At the HSE06 + transition-state theory with r2SCAN prefactors level, H_i defect in amorphous Ga-Zn oxide, cation ratio Ga:Zn = 5:1 (174-atom model no. 7) (remark: a learned potential made the glass; the activation energy is too high, to judge by measurements) shows a log₁₀(D / cm² s⁻¹) in charge state +1 at 100 °C of -16.9, a log₁₀(D / cm² s⁻¹) in charge state +1 at 200 °C of -13.6, a log₁₀(D / cm² s⁻¹) in charge state +1 at 300 °C of -11.5 and a log₁₀(D / cm² s⁻¹) in charge state +1 at 400 °C of -10.0.

At the HISS + transition-state theory with r2SCAN prefactors level, interstitial H in amorphous Ga2O3 (180-atom sample no. 1) (remark: a learned potential made the glass; the activation energy is too high, to judge by measurements) shows a log₁₀(D / cm² s⁻¹) in charge state +1 at 100 °C of -22.5, a log₁₀(D / cm² s⁻¹) in charge state +1 at 200 °C of -17.8, a log₁₀(D / cm² s⁻¹) in charge state +1 at 300 °C of -14.7 and a log₁₀(D / cm² s⁻¹) in charge state +1 at 400 °C of -12.6.

At the HISS + transition-state theory with r2SCAN prefactors level, an O vacancy in amorphous Ga-Zn oxide (Ga:Zn = 1:2) (156-atom sample no. 4) (remark: a learned potential made the glass; not checked against measurements; the highest saddle's energy is only estimated) shows a log₁₀(D / cm² s⁻¹) in charge state +2 at 100 °C of -27.5, a log₁₀(D / cm² s⁻¹) in charge state +2 at 200 °C of -21.7, a log₁₀(D / cm² s⁻¹) in charge state +2 at 300 °C of -17.9 and a log₁₀(D / cm² s⁻¹) in charge state +2 at 400 °C of -15.2.

At the HISS + transition-state theory with r2SCAN prefactors level, H_i defect in amorphous In-Ga-Zn oxide, cation ratio In:Ga:Zn = 1:3:6 (mean value over samples) (remark: a learned potential made the glass; the activation energy is too high, to judge by measurements) shows a trap-limited defect diffusivity at 100 °C as log10(D in cm²/s), EF at the CBM, trapping in charge state -1 of -20.3, a trap-limited defect diffusivity at 200 °C as log10(D in cm²/s), EF at the CBM, trapping in charge state -1 of -16.3, a trap-limited defect diffusivity at 300 °C as log10(D in cm²/s), EF at the CBM, trapping in charge state -1 of -13.6 and a trap-limited defect diffusivity at 400 °C as log10(D in cm²/s), EF at the CBM, trapping in charge state -1 of -11.8.

At the r2SCAN + transition-state theory level, H_i defect in amorphous In-Ga-Zn oxide, cation ratio In:Ga:Zn = 3:2:1 (mean value over samples) (remark: a learned potential made the glass; the activation energy is too high, to judge by measurements) shows a trap-limited defect diffusivity at 100 °C as log10(D in cm²/s), EF at the CBM, trapping in charge state -1 of -16.8, a trap-limited defect diffusivity at 200 °C as log10(D in cm²/s), EF at the CBM, trapping in charge state -1 of -13.5, a trap-limited defect diffusivity at 300 °C as log10(D in cm²/s), EF at the CBM, trapping in charge state -1 of -11.4 and a trap-limited defect diffusivity at 400 °C as log10(D in cm²/s), EF at the CBM, trapping in charge state -1 of -10.0.

At the DD-PBE0 + transition-state theory with r2SCAN prefactors level, oxygen vacancy (V_O) in amorphous indium zinc oxide with In:Zn = 5:1 (174-atom model no. 7) (remark: a learned potential made the glass; not checked against measurements; the highest saddle's energy is only estimated; corrected for the glass's own relaxation) shows a log₁₀(D / cm² s⁻¹) in charge state +2 at 100 °C of -13.9, a log₁₀(D / cm² s⁻¹) in charge state +2 at 200 °C of -11.2, a log₁₀(D / cm² s⁻¹) in charge state +2 at 300 °C of -9.5 and a log₁₀(D / cm² s⁻¹) in charge state +2 at 400 °C of -8.3.

According to HSE06 + transition-state theory with r2SCAN prefactors, oxygen vacancy in amorphous indium–gallium–zinc oxide (In:Ga:Zn atomic ratio 3:1:1) (168-atom model no. 7) (remark: a learned potential made the glass; not checked against measurements; the highest saddle's energy is only estimated; corrected for the glass's own relaxation) has a trap-limited defect diffusivity at 300 °C as log10(D in cm²/s), EF at the CBM, trapping in charge state 0 of -9.0.

At the r2SCAN + transition-state theory level, hydrogen interstitial in melt-quenched amorphous InGaZnO₄ (3 K/ps) (168-atom model no. 5) (remark: a learned potential made the glass; the activation energy is too high, to judge by measurements) shows a log₁₀(D / cm² s⁻¹) in charge state +1 at 100 °C of -15.5, a log₁₀(D / cm² s⁻¹) in charge state +1 at 200 °C of -12.6, a log₁₀(D / cm² s⁻¹) in charge state +1 at 300 °C of -10.7 and a log₁₀(D / cm² s⁻¹) in charge state +1 at 400 °C of -9.4.

According to HISS + transition-state theory with r2SCAN prefactors, oxygen vacancy (V_O) in amorphous indium zinc oxide with In:Zn = 1:2 (156-atom model no. 4) (remark: a learned potential made the glass; not checked against measurements) has a log₁₀(D / cm² s⁻¹) in charge state +2 at 100 °C of -17.3, a log₁₀(D / cm² s⁻¹) in charge state +2 at 200 °C of -14.2, a log₁₀(D / cm² s⁻¹) in charge state +2 at 300 °C of -12.2 and a log₁₀(D / cm² s⁻¹) in charge state +2 at 400 °C of -10.8.

At the HISS + transition-state theory with r2SCAN prefactors level, H_i defect in amorphous Ga-Zn oxide, cation ratio Ga:Zn = 2:1 (168-atom model no. 1) (remark: a learned potential made the glass; the activation energy is too high, to judge by measurements; the highest saddle's energy is only estimated) shows a trap-limited defect diffusivity at 100 °C as log10(D in cm²/s), EF at the CBM, trapping in charge state -1 of -27.5, a trap-limited defect diffusivity at 200 °C as log10(D in cm²/s), EF at the CBM, trapping in charge state -1 of -21.7, a trap-limited defect diffusivity at 300 °C as log10(D in cm²/s), EF at the CBM, trapping in charge state -1 of -17.9 and a trap-limited defect diffusivity at 400 °C as log10(D in cm²/s), EF at the CBM, trapping in charge state -1 of -15.3.

At the DD-PBE0 + transition-state theory with r2SCAN prefactors level, interstitial H in amorphous Ga-Zn oxide (Ga:Zn = 1:5) (150-atom sample no. 2) (remark: a learned potential made the glass; the activation energy is too high, to judge by measurements) shows a trap-limited defect diffusivity at 100 °C as log10(D in cm²/s), EF at the CBM, trapping in charge state -1 of -23.0, a trap-limited defect diffusivity at 200 °C as log10(D in cm²/s), EF at the CBM, trapping in charge state -1 of -18.3, a trap-limited defect diffusivity at 300 °C as log10(D in cm²/s), EF at the CBM, trapping in charge state -1 of -15.3 and a trap-limited defect diffusivity at 400 °C as log10(D in cm²/s), EF at the CBM, trapping in charge state -1 of -13.2.

According to HISS + transition-state theory with r2SCAN prefactors, H_i defect in amorphous In-Ga oxide, cation ratio In:Ga = 3:1 (mean value over samples) (remark: a learned potential made the glass; the activation energy is too high, to judge by measurements) has a trap-limited defect diffusivity at 100 °C as log10(D in cm²/s), EF at the CBM, trapping in charge state -1 of -18.8, a trap-limited defect diffusivity at 200 °C as log10(D in cm²/s), EF at the CBM, trapping in charge state -1 of -15.1, a trap-limited defect diffusivity at 300 °C as log10(D in cm²/s), EF at the CBM, trapping in charge state -1 of -12.7 and a trap-limited defect diffusivity at 400 °C as log10(D in cm²/s), EF at the CBM, trapping in charge state -1 of -11.0.

According to HSE06 (relaxed in HSE06) + transition-state theory with r2SCAN prefactors, H_i defect in amorphous In-Ga-Zn oxide, cation ratio In:Ga:Zn = 10:1:1 (177-atom model no. 1) (remark: a learned potential made the glass; the activation energy is too high, to judge by measurements) has a log₁₀(D / cm² s⁻¹) in charge state +1 at 100 °C of -23.6, a log₁₀(D / cm² s⁻¹) in charge state +1 at 200 °C of -18.7, a log₁₀(D / cm² s⁻¹) in charge state +1 at 300 °C of -15.5 and a log₁₀(D / cm² s⁻¹) in charge state +1 at 400 °C of -13.3.

At the r2SCAN + transition-state theory level, H_i defect in amorphous In-Zn oxide, cation ratio In:Zn = 2:1 (168-atom model no. 5) (remark: a learned potential made the glass; the activation energy is too high, to judge by measurements) shows a log₁₀(D / cm² s⁻¹) in charge state +1 at 100 °C of -18.6, a log₁₀(D / cm² s⁻¹) in charge state +1 at 200 °C of -15.0, a log₁₀(D / cm² s⁻¹) in charge state +1 at 300 °C of -12.7 and a log₁₀(D / cm² s⁻¹) in charge state +1 at 400 °C of -11.0.

According to r2SCAN + transition-state theory, H_i defect in amorphous In-Ga oxide, cation ratio In:Ga = 1:1 (180-atom model no. 4) (remark: a learned potential made the glass; the activation energy is too high, to judge by measurements) has a trap-limited defect diffusivity at 100 °C as log10(D in cm²/s), EF at the CBM, trapping in charge state -1 of -18.0, a trap-limited defect diffusivity at 200 °C as log10(D in cm²/s), EF at the CBM, trapping in charge state -1 of -14.5, a trap-limited defect diffusivity at 300 °C as log10(D in cm²/s), EF at the CBM, trapping in charge state -1 of -12.2 and a trap-limited defect diffusivity at 400 °C as log10(D in cm²/s), EF at the CBM, trapping in charge state -1 of -10.7.

According to r2SCAN + transition-state theory, H_i defect in amorphous In-Ga oxide, cation ratio In:Ga = 1:5 (mean value over samples) (remark: a learned potential made the glass; the activation energy is too high, to judge by measurements) has a log₁₀(D / cm² s⁻¹) in charge state +1 at 100 °C of -19.5, a log₁₀(D / cm² s⁻¹) in charge state +1 at 200 °C of -15.7, a log₁₀(D / cm² s⁻¹) in charge state +1 at 300 °C of -13.2 and a log₁₀(D / cm² s⁻¹) in charge state +1 at 400 °C of -11.5.

According to HSE06 + transition-state theory with r2SCAN prefactors, oxygen vacancy (V_O) in amorphous gallium zinc oxide with Ga:Zn = 1:1 (162-atom model no. 1) (remark: a learned potential made the glass; not checked against measurements) has a log₁₀(D / cm² s⁻¹) in charge state +2 at 100 °C of -26.6, a log₁₀(D / cm² s⁻¹) in charge state +2 at 200 °C of -21.1, a log₁₀(D / cm² s⁻¹) in charge state +2 at 300 °C of -17.5 and a log₁₀(D / cm² s⁻¹) in charge state +2 at 400 °C of -14.9.

At the HISS + transition-state theory with r2SCAN prefactors level, H_i defect in amorphous In-Zn oxide, cation ratio In:Zn = 1:1 (162-atom model no. 6) (remark: a learned potential made the glass; the activation energy is too high, to judge by measurements; the highest saddle's energy is only estimated) shows a log₁₀(D / cm² s⁻¹) in charge state +1 at 100 °C of -17.0, a log₁₀(D / cm² s⁻¹) in charge state +1 at 200 °C of -13.7, a log₁₀(D / cm² s⁻¹) in charge state +1 at 300 °C of -11.6 and a log₁₀(D / cm² s⁻¹) in charge state +1 at 400 °C of -10.1.

According to DD-PBE0 + transition-state theory with r2SCAN prefactors, oxygen vacancy in amorphous indium–gallium–zinc oxide (In:Ga:Zn atomic ratio 5:1:3) (168-atom model no. 1) (remark: a learned potential made the glass; not checked against measurements; a lower path may be missing) has a log₁₀(D / cm² s⁻¹) in charge state +2 at 100 °C of -19.3, a log₁₀(D / cm² s⁻¹) in charge state +2 at 200 °C of -15.8, a log₁₀(D / cm² s⁻¹) in charge state +2 at 300 °C of -13.6 and a log₁₀(D / cm² s⁻¹) in charge state +2 at 400 °C of -12.0.

According to HISS + transition-state theory with r2SCAN prefactors, oxygen vacancy in amorphous indium–gallium–zinc oxide (In:Ga:Zn atomic ratio 1:1:4) (156-atom model no. 6) (remark: a learned potential made the glass; not checked against measurements; corrected for the glass's own relaxation) has a log₁₀(D / cm² s⁻¹) in charge state +2 at 100 °C of -28.2, a log₁₀(D / cm² s⁻¹) in charge state +2 at 200 °C of -22.7, a log₁₀(D / cm² s⁻¹) in charge state +2 at 300 °C of -19.1 and a log₁₀(D / cm² s⁻¹) in charge state +2 at 400 °C of -16.5.

According to r2SCAN + transition-state theory, oxygen vacancy in amorphous indium–gallium–zinc oxide (In:Ga:Zn atomic ratio 2:1:1) (171-atom model no. 1) (remark: a learned potential made the glass; not checked against measurements; corrected for the glass's own relaxation) has a log₁₀(D / cm² s⁻¹) in charge state +2 at 100 °C of -20.7, a log₁₀(D / cm² s⁻¹) in charge state +2 at 200 °C of -16.6, a log₁₀(D / cm² s⁻¹) in charge state +2 at 300 °C of -13.8 and a log₁₀(D / cm² s⁻¹) in charge state +2 at 400 °C of -11.9.

According to HSE06 (relaxed in HSE06) + transition-state theory with r2SCAN prefactors, H_i defect in amorphous In-Ga-Zn oxide, cation ratio In:Ga:Zn = 1:4:1 (174-atom model no. 6) (remark: a learned potential made the glass; the activation energy is too high, to judge by measurements) has a log₁₀(D / cm² s⁻¹) in charge state +1 at 100 °C of -21.0, a log₁₀(D / cm² s⁻¹) in charge state +1 at 200 °C of -16.7, a log₁₀(D / cm² s⁻¹) in charge state +1 at 300 °C of -14.0 and a log₁₀(D / cm² s⁻¹) in charge state +1 at 400 °C of -12.0.

At the HSE06 + transition-state theory with r2SCAN prefactors level, oxygen vacancy in amorphous indium–gallium–zinc oxide (In:Ga:Zn atomic ratio 4:2:3) (168-atom model no. 1) (remark: a learned potential made the glass; not checked against measurements) shows a log₁₀(D / cm² s⁻¹) in charge state +2 at 100 °C of -21.5, a log₁₀(D / cm² s⁻¹) in charge state +2 at 200 °C of -16.9, a log₁₀(D / cm² s⁻¹) in charge state +2 at 300 °C of -14.0 and a log₁₀(D / cm² s⁻¹) in charge state +2 at 400 °C of -12.0.

At the HISS + transition-state theory with r2SCAN prefactors level, an O vacancy in amorphous In2O3 (180-atom sample no. 3) (remark: a learned potential made the glass; not checked against measurements) shows a log₁₀(D / cm² s⁻¹) in charge state +2 at 100 °C of -20.0, a log₁₀(D / cm² s⁻¹) in charge state +2 at 200 °C of -16.0, a log₁₀(D / cm² s⁻¹) in charge state +2 at 300 °C of -13.4 and a log₁₀(D / cm² s⁻¹) in charge state +2 at 400 °C of -11.6.

According to HSE06 + transition-state theory with r2SCAN prefactors, oxygen vacancy in amorphous indium–gallium–zinc oxide (In:Ga:Zn atomic ratio 4:1:1) (174-atom model no. 7) (remark: a learned potential made the glass; not checked against measurements) has a log₁₀(D / cm² s⁻¹) in charge state +2 at 100 °C of -21.1, a log₁₀(D / cm² s⁻¹) in charge state +2 at 200 °C of -17.1, a log₁₀(D / cm² s⁻¹) in charge state +2 at 300 °C of -14.5 and a log₁₀(D / cm² s⁻¹) in charge state +2 at 400 °C of -12.7.

According to DD-PBE0 + transition-state theory with r2SCAN prefactors, an O vacancy in amorphous In-Ga oxide (In:Ga = 1:2) (mean over samples) (remark: a learned potential made the glass; not checked against measurements) has a trap-limited defect diffusivity at 100 °C as log10(D in cm²/s), EF at the CBM, trapping in charge state 0 of -29.1, a trap-limited defect diffusivity at 200 °C as log10(D in cm²/s), EF at the CBM, trapping in charge state 0 of -23.0, a trap-limited defect diffusivity at 300 °C as log10(D in cm²/s), EF at the CBM, trapping in charge state 0 of -19.0 and a trap-limited defect diffusivity at 400 °C as log10(D in cm²/s), EF at the CBM, trapping in charge state 0 of -16.2.

At the HSE06 (relaxed in HSE06) + transition-state theory with r2SCAN prefactors level, an O vacancy in amorphous In-Ga-Zn oxide (In:Ga:Zn = 1:3:2) (168-atom sample no. 6) (remark: a learned potential made the glass; not checked against measurements) shows a trap-limited defect diffusivity at 100 °C as log10(D in cm²/s), EF at the CBM, trapping in charge state 0 of -29.7, a trap-limited defect diffusivity at 200 °C as log10(D in cm²/s), EF at the CBM, trapping in charge state 0 of -23.9, a trap-limited defect diffusivity at 300 °C as log10(D in cm²/s), EF at the CBM, trapping in charge state 0 of -20.1 and a trap-limited defect diffusivity at 400 °C as log10(D in cm²/s), EF at the CBM, trapping in charge state 0 of -17.4.

According to HSE06 + transition-state theory with r2SCAN prefactors, H_i defect in amorphous In-Ga-Zn oxide, cation ratio In:Ga:Zn = 5:1:6 (162-atom model no. 3) (remark: a learned potential made the glass; the activation energy is too high, to judge by measurements) has a log₁₀(D / cm² s⁻¹) in charge state +1 at 100 °C of -18.2, a log₁₀(D / cm² s⁻¹) in charge state +1 at 200 °C of -14.5, a log₁₀(D / cm² s⁻¹) in charge state +1 at 300 °C of -12.2 and a log₁₀(D / cm² s⁻¹) in charge state +1 at 400 °C of -10.6.

At the r2SCAN + transition-state theory level, oxygen vacancy in amorphous indium–gallium–zinc oxide (In:Ga:Zn atomic ratio 2:1:2) (161-atom model no. 3) (remark: a learned potential made the glass; not checked against measurements) shows a trap-limited defect diffusivity at 100 °C as log10(D in cm²/s), EF at the CBM, trapping in charge state 0 of -19.9, a trap-limited defect diffusivity at 200 °C as log10(D in cm²/s), EF at the CBM, trapping in charge state 0 of -16.2, a trap-limited defect diffusivity at 300 °C as log10(D in cm²/s), EF at the CBM, trapping in charge state 0 of -13.7 and a trap-limited defect diffusivity at 400 °C as log10(D in cm²/s), EF at the CBM, trapping in charge state 0 of -12.1.

At the HSE06 (relaxed in HSE06) + transition-state theory with r2SCAN prefactors level, oxygen vacancy in amorphous indium–gallium–zinc oxide (In:Ga:Zn atomic ratio 2:3:1) (174-atom model no. 6) (remark: a learned potential made the glass; not checked against measurements; a lower path may be missing) shows a log₁₀(D / cm² s⁻¹) in charge state +2 at 100 °C of -24.8, a log₁₀(D / cm² s⁻¹) in charge state +2 at 200 °C of -19.9, a log₁₀(D / cm² s⁻¹) in charge state +2 at 300 °C of -16.6 and a log₁₀(D / cm² s⁻¹) in charge state +2 at 400 °C of -14.4.

According to HSE06 + transition-state theory with r2SCAN prefactors, oxygen vacancy (V_O) in amorphous indium zinc oxide with In:Zn = 1:3 (153-atom model no. 5) (remark: a learned potential made the glass; not checked against measurements) has a log₁₀(D / cm² s⁻¹) in charge state +2 at 100 °C of -16.1, a log₁₀(D / cm² s⁻¹) in charge state +2 at 200 °C of -12.8, a log₁₀(D / cm² s⁻¹) in charge state +2 at 300 °C of -10.6 and a log₁₀(D / cm² s⁻¹) in charge state +2 at 400 °C of -9.1.